DFT results

compound & space group & theory & ΔE$_f$ [eV atom⁻¹] & measured \\
\hline
CsCeTa$_2$O$_7$ & P4/mmm, no. 123 & r2SCAN & -3.19 & - \\
MgIrGa & Pnma, no. 62 & r2SCAN & -0.43 & - \\
Ba3Cr2S6 & R-3m & r2SCAN & -1.72 & - \\
Rb$_6$V$_{11}$O$_{28}$ & Cm, no. 8 & r2SCAN+U & -2.42 & - \\
TaZnAl & Cmcm & r2SCAN & -0.34 & - \\
K$_2$PtH$_4$ & P4/mmm, no. 123 & r2SCAN & -0.47 & - \\
BaNd$_2$ZnS$_5$ & I4/mcm, no. 140 & r2SCAN & -2.10 & - \\
K5NaS3 & Imm2 & HSEsol & -1.15 & - \\
NaCrH4 & Cm & r2SCAN & -0.10 & - \\
Co$_2$GaGe$_2$ & P$\bar{3}$m1, no. 164 & r2SCAN & -0.07 & - \\
AgZn2GaTe4 & Pmn21 & r2SCAN & -0.45 & - \\
CaY$_4$Ni$_2$Bi & I4/mcm, no. 140 & r2SCAN & -0.45 & - \\
RaPt & Fm$\bar{3}$m, no. 225 & r2SCAN & -0.64 & - \\
Ca$_2$UOs$_2$ & P4/mbm, no. 127 & r2SCAN & 0.04 & - \\
SrPbTi$_2$O$_6$ & R3, no. 146 & r2SCAN & -2.99 & - \\
ScInF6 & Fm-3m & r2SCAN0 & -3.65 & - \\
La$_2$LuAlO$_6$ & R$\bar{3}$, no. 148 & r2SCAN & -3.64 & - \\
Bi4O5Se & C2/c & r2SCAN+rVV10 & -1.20 & - \\
boron oxide (B$_2$O$_3$) & Cmcm, no. 63 & r2SCAN & -2.51 & B2O3 (α (hexagonal), P3121): formation enthalpy -1272.8 kJ/mol, or -2.6383 eV/atom (single crystal) \\
RaCdSbP & P4/nmm, no. 129 & PBE & -0.56 & - \\
RbU$_2$O$_6$ & Cmcm, no. 63 & r2SCAN & -3.21 & - \\
NaYSn & P6$_3$/mmc, no. 194 & optB86b-vdW & -0.54 & - \\
Ti$_3$B$_2$C$_2$ & R$\bar{3}$m, no. 166 & r2SCAN+rVV10 & -1.05 & - \\
La10Co2Si5 & I422 & r2SCAN & -0.48 & - \\
Cs$_2$AgMnCl$_5$ & Pmn2$_1$, no. 31 & r2SCAN & -1.70 & - \\
CaCo$_2$Ge$_2$ & I4/mmm, no. 139 & r2SCAN & -0.40 & - \\
LaPt$_2$Si$_2$ & P4/nmm, no. 129 & PBE & -1.12 & - \\
MnNbI6 & R3 & r2SCAN+U+rVV10 & -0.65 & - \\
YMn6AlO9 & Cm & r2SCAN+U & -2.44 & - \\
Cs$_2$LiRhCl$_6$ & Fm$\bar{3}$m, no. 225 & r2SCAN+rVV10 & -1.77 & - \\
thallium(III) phosphate (TlPO$_4$) & I$\bar{4}$, no. 82 & r2SCAN & -1.68 & - \\
SrPd$_2$Pt$_6$Te & P6/mmm, no. 191 & r2SCAN & -0.23 & - \\